Simulation summary

When a surface Cu atom (bonded to 9 Cu, and to B of the adsorbate; 0.1 Å above the adsorbate-free surface's top heavy atom; one of 3 alike) beside reacted BBr3 (split into BBr2 (on Cu) and Br (on Cu)) on clean Cu(111) (surface concentration Γ = 1.14 nm⁻²) is calculated with PBEsol ΔSCF on r2SCAN+rVV10 geometries (remark: its lab check passed, but had no case like this; other products may be lower), the Fermi-referenced Cu 2p3/2 XPS binding energy calibrated to a single measured peak is 932.84 eV and the Cu 2p3/2 CLS relative to the substrate component is 0.03 eV.